Calculated properties

r2SCAN+D3(BJ) gives InGaBP3 (P3m1) (-1% uniaxial strain along [0001]) an E_strain of 1.269 meV per atom and an applied uniaxial stress (σ > 0 for tension) of -2.090 GPa. AM05 predicts that NaBi2TaO6 (R3) (+1.5% biaxial strain in the (10-10) plane) has an E_strain of 1.918 meV per atom and an average in-plane normal stress (+ tensile, − compressive) of 1.367 GPa. rMS-RPBEl gives Rb₂Li₂ThO₄ (C2/m, monoclinic) (+0.75% (010) biaxial strain) an E_strain of 0.556 meV per atom and an average in-plane normal stress (+ tensile, − compressive) of 0.781 GPa. PET-MAD-S 1.6+D3(BJ) (machine-learned potential) gives InSiS₃ (P3̄1m, trigonal) (-0.5% (0001) biaxial strain) an E_strain of 0.527 meV per atom and an average in-plane normal stress (+ tensile, − compressive) of -0.791 GPa. PET-MAD-S 1.6+D3(BJ) (machine-learned potential) gives Ba₂CN₂Br₂ (C2/m, monoclinic) (-1.5% equibiaxial strain in (001), other strain components zero) an E_strain of 3.545 meV per atom and an average in-plane normal stress (+ tensile, − compressive) of -1.501 GPa. GGA-PBEsol gives CsYHgF6 (P312) (+1% uniaxial strain along [0001]) an E_strain of 0.095 meV per atom and an applied uniaxial stress (σ > 0 for tension) of 0.137 GPa. PET-MAD-S 1.6+D3(BJ) (machine-learned potential) predicts that FrTl₂NbS₄ (I4̄2m, tetragonal) (+1.6% uniaxial deformation along [110], cell otherwise fixed) has an E_strain of 0.172 meV per atom and an applied uniaxial stress (σ > 0 for tension) of 0.357 GPa. SevenNet-l3i5 (machine-learned potential) gives Ag₃SO₄F (P4̄3m, cubic) (uniaxial strain ∥ [110]: -3%) an E_strain of 0.733 meV per atom and an applied uniaxial stress (σ > 0 for tension) of -0.572 GPa. GGA-PBEsol gives KSeO2F (P21/m) (+0.8% uniaxial strain along [100]) an E_strain of 0.135 meV per atom and an applied uniaxial stress (σ > 0 for tension) of 0.289 GPa. rev-vdW-DF2 predicts that wurtzite InAs (P63mc) (+1.6% uniaxial strain along [0001], other dimensions held) has an E_strain of 2.233 meV per atom and an applied uniaxial stress (σ > 0 for tension) of 1.516 GPa. r2SCAN meta-GGA predicts that MgTl₂SiTe₄ (I4̄2m, tetragonal) (uniaxial strain ∥ [100]: +3%) has an E_strain of 2.117 meV per atom and an applied uniaxial stress (σ > 0 for tension) of 0.679 GPa. r2SCAN meta-GGA predicts that B3As2Sb (Imm2) (+3% uniaxial strain along [010]) has an E_strain of 11.14 meV per atom and an applied uniaxial stress (σ > 0 for tension) of 7.721 GPa. PET-OMat-S+D3(BJ) (machine-learned potential) gives TeSe₂ (C2, monoclinic) (uniaxial strain ∥ [010]: -3%) (remark: doubtful: it relaxed to a cell whose proportions differ from the given one's by over 8%) an E_strain of 2.047 meV per atom and an applied uniaxial stress (σ > 0 for tension) of -0.795 GPa. DFT-LDA predicts that AuCd-type MoIr (uniaxial strain ∥ [001]: -3%) (remark: doubtful) has an E_strain of 23.62 meV per atom. GGA-PBEsol predicts that Al₃PSb₂ (Imm2, orthorhombic) (+3% (001) biaxial strain) has an E_strain of 12.34 meV per atom and an average in-plane normal stress (+ tensile, − compressive) of 2.476 GPa. r2SCAN meta-GGA predicts that Cd3Hg2S4Te (Imm2) (+3% biaxial strain in the (100) plane, other dimensions held) has an E_strain of 17.46 meV per atom and an average in-plane normal stress (+ tensile, − compressive) of 3.182 GPa. r2SCAN meta-GGA predicts that Rb₃TlCl₄ (I4/mmm, tetragonal) (-1.5% (100) biaxial strain) has an E_strain of 2.486 meV per atom and an average in-plane normal stress (+ tensile, − compressive) of -0.786 GPa. DFT-LDA gives ordered Cd₀.₅Zn₀.₅Se (P4̄m2, tetragonal) (+2% equibiaxial strain in (001), other strain components zero) an E_strain of 7.970 meV per atom and an average in-plane normal stress (+ tensile, − compressive) of 2.517 GPa. PET-OMat-S (machine-learned potential) predicts that ordered Si₀.₅Ge₀.₂₅Sn₀.₂₅ (P3m1, trigonal) (-2% (101̄0) biaxial strain) has an E_strain of 8.468 meV per atom and an average in-plane normal stress (+ tensile, − compressive) of -2.752 GPa. GGA-PBEsol predicts that Zn₂GeSiN₄ (I4̄2m, tetragonal) (uniaxial strain ∥ [001]: -3%) has an E_strain of 6.033 meV per atom and an applied uniaxial stress (σ > 0 for tension) of -5.561 GPa. DFT-LDA gives BSi₂P (I4̄2d, tetragonal) (uniaxial strain ∥ [100]: -1.2%) an E_strain of 1.264 meV per atom and an applied uniaxial stress (σ > 0 for tension) of -2.216 GPa. SevenNet-0 (machine-learned potential) predicts that Ba₃Sr₃As₂PBr₃ (Cm, monoclinic) (+3.6% equibiaxial strain in (010), other strain components zero) has an E_strain of 12.24 meV per atom and an average in-plane normal stress (+ tensile, − compressive) of 1.298 GPa. GGA-PBEsol gives Si₂CN₄ (Aea2, orthorhombic) (+0.5% (001) biaxial strain) an E_strain of 0.864 meV per atom and an average in-plane normal stress (+ tensile, − compressive) of 2.067 GPa. GGA-PBEsol predicts that Ba₂ZrTiO₆ (Fm3̄m, cubic) (uniaxial strain ∥ [111]: +1.5%) has an E_strain of 2.347 meV per atom and an applied uniaxial stress (σ > 0 for tension) of 3.698 GPa. optPBE-vdW gives HfZr2TiO8 (P-42m) (-1% biaxial strain in the (100) plane) an E_strain of 3.005 meV per atom and an average in-plane normal stress (+ tensile, − compressive) of -4.154 GPa. rev-vdW-DF2 predicts that InGaSSe (Cm) (-0.75% biaxial strain in the (001) plane) has an E_strain of 0.514 meV per atom and an average in-plane normal stress (+ tensile, − compressive) of -0.506 GPa. Stillinger-Weber (force field) predicts that CdZn₃Se₃Te (Pmm2, orthorhombic) (+2.4% uniaxial deformation along [010], cell otherwise fixed) has an E_strain of 5.040 meV per atom and an applied uniaxial stress (σ > 0 for tension) of 2.555 GPa. BLYP predicts that PtIn₂ (Fm3̄m, cubic) (+2.4% (111) biaxial strain) (remark: doubtful) has an E_strain of 6.983 meV per atom. MS-B86bl gives theta-aluminium oxide (uniaxial strain ∥ [010]: -1.5%) an E_strain of 2.510 meV per atom and an applied uniaxial stress (σ > 0 for tension) of -5.405 GPa. DFT-LDA predicts that ZnGaAlS₂O₂ (C2, monoclinic) (+1% (001) biaxial strain) has an E_strain of 1.810 meV per atom and an average in-plane normal stress (+ tensile, − compressive) of 1.819 GPa. PBEsol+D3(BJ) gives ZnIn₂SnN₄ (I4̄, tetragonal) (+4.5% [100]/[001] shear strain) an E_strain of 7.691 meV per atom and a shear stress τ of 3.817 GPa. PET-MAD-S 1.6 (machine-learned potential) gives MgGaTlSe₂Te₂ (C2, monoclinic) (+4.5% [001]/[010] shear strain) an E_strain of 4.193 meV per atom and a shear stress τ of 0.971 GPa.